Ga<sub>4</sub>TeSe<sub>3</sub>, nanosheet
functional: DFT (PBEsol)
formation enthalpy: -0.47 eV atom⁻¹

InYN<sub>2</sub> [No. 123], Mg<sub>In</sub>, 1/8 substitution
functional: DFT (PBE)
average DOS within approximately ±0.4 eV of the Fermi level: 0.193 states/eV per atom

ReW<sub>2</sub>, (001) slab, approximately 13 Å thick, {110} in cubic notation, with molybdenum replacing the outermost tungsten
functional: r2SCAN meta-GGA
DOS(E<sub>F</sub>): 0.885 states/eV per atom

PbPdCa [No. 189]
functional: DFT (PBEsol)
average DOS within approximately ±0.4 eV of the Fermi level: 0.469 states/eV per atom

Ni<sub>2</sub>Pt<sub>2</sub>MoTi [No. 8], (010) facet, 4.1-Å-thick slab
functional: r2SCAN meta-GGA
electron work function: 4.55 eV

TiSnS4 [Imma], (110) surface, 10.2 Å film
functional: DFT (PBE)
IP: 6.27 eV

AlCuNi [No. 44], (010) facet, 6.6-Å-thick slab
functional: r2SCAN meta-GGA
calculated E<sub>gap</sub>: 0.00 eV

zircon-type hafnium silicate, Sc<sub>Hf</sub>, 1/6 substitution
functional: BLYP
calculated width of the largest electronic gap close to E<sub>F</sub>: 5.203 eV
calculated E<sub>gap</sub> (HOMO-LUMO): 0.000 eV
experiment: undoped HfSiO4 (amorphous): band gap = 6.0 eV

Mg<sub>2</sub>GeSiN<sub>4</sub> [No. 4]
functional: HSE06@PBE
calculated E<sub>gap</sub>: 4.90 eV

Mo<sub>3</sub>TaSe<sub>8</sub>, Sb<sub>Mo</sub> (site 2 of 3) in a sheet, 1/9 substitution
functional: r2SCAN meta-GGA
electron work function: 5.35 eV

Li2Mg4CoAu [R-3m]
functional: r2SCAN meta-GGA
average DOS within approximately ±0.2 eV of the Fermi level: 0.507 states/eV per atom

ZrSnSe4 [P2/m]
functional: PBE+D3(BJ)
average DOS within approximately ±0.4 eV of the Fermi level: 0.246 states/eV per atom

TaSiAs [No. 129], (100) facet, 5.2-Å-thick slab
functional: DFT (PBEsol)
electron work function: 4.70 eV

alpha-zinc chloride, Au<sub>Zn</sub>, 1/10 substitution
functional: DFT (PBE)
calculated width of the largest electronic gap close to E<sub>F</sub>: 1.968 eV
calculated E<sub>gap</sub> (HOMO-LUMO): 0.376 eV

GaLiNa<sub>2</sub>As<sub>2</sub> [No. 64], (110) facet, 13.9-Å-thick slab
functional: DFT (PBEsol)
IP: 4.16 eV

Al2Ga2As3Sb [Pmm2]
functional: DFT-LDA
conduction-band effective mass: 0.13 m_e

palladium silicide [No. 62], V<sub>Pd</sub><sup>×</sup> (4-fold site), 24-atom supercell, Pd-rich conditions
functional: DFT (PBE)
remark: doubtful: it includes the strain energy of another functional's geometry
defect formation enthalpy ΔH<sub>f</sub>: 1.43 eV

NiPdGe<sub>2</sub> [No. 31], (100) facet, 3.5-Å-thick slab
functional: DFT (PBEsol)
average DOS within approximately ±0.2 eV of the Fermi level: 0.586 states/eV per atom

CuS2 [Pa-3], neutral S interstitial, 24-atom cell, S-rich
functional: DFT-LDA
remark: doubtful: it includes the strain energy of another functional's geometry
defect formation enthalpy ΔH<sub>f</sub>: 1.43 eV

HfZrS2Se2 [Cm], sheet, 2 layers
functional: LAK
IP: 6.14 eV

Hf<sub>2</sub>S<sub>3</sub>Se [No. 156], P<sub>S</sub> (site 3 of 3), 1/12 substitution
functional: r2SCAN+D3(BJ)
a-axis length: 3.660 Å
cell parameter along the c axis: 11.81 Å
average distance from the dopant site to its 3 nearest neighbors: 2.534 Å
relative change in volume per atom: -1.050 %

MoSeTe [P63mc], sheet, 3 layers
functional: r2SCAN+rVV10
remark: doubtful
IP: 5.75 eV

AlBaSi [No. 187], (11-20) facet, 8.6-Å-thick slab
functional: r2SCAN meta-GGA
calculated E<sub>gap</sub>: 0.00 eV

SnSiO4 [I41/amd], (110) surface, 9.3 Å film
functional: DFT (PBE)
surface energy: 0.94 J/m2

WS2, neutral W-on-S antisite in a sheet, 36-atom cell
functional: DFT (PBE)
total magnetization of the cell: 2 μ_B
largest single-site spin moment (m<sub>max</sub>): 1.787 μ_B

HfGeSi<sub>4</sub>N<sub>8</sub> [No. 6]
functional: PET-OMAD-S (machine-learned potential)
remark: doubtful: the cell and its end members may not have kept one structure
mixing energy relative to GeSi<sub>2</sub>N<sub>4</sub> and HfSi<sub>2</sub>N<sub>4</sub> in the Pm structure: 21.20 meV/atom

carbon [No. 69], C<sub>i</sub><sup>×</sup>, 24 atoms per supercell, pure elements as reference
functional: r2SCAN+rVV10
remark: doubtful: it includes the strain energy of another functional's geometry
defect formation enthalpy ΔH<sub>f</sub>: 7.21 eV

In₂GaAlSe₆ [R3]
functional: PET-OMat-S (machine-learned potential)
average volume per atom: 24.1 Å3/atom

lithium hafnate [No. 12], (100) facet, 9.3-Å-thick slab
functional: rVV10
electron affinity: 1.85 eV

SnSi3CGe3 [Cm], (010) surface, 3.8 Å film
functional: DFT (PBE)
remark: doubtful: it includes the strain energy of another functional's geometry
surface energy: 0.79 J/m2

ZrSeTe [P3m1], sheet, 1 layer
functional: vdW-DF-C09
electron work function: 4.95 eV

Ni<sub>4</sub>Pd [No. 12]
functional: r2SCAN meta-GGA
net magnetization: 0.67 μB per atom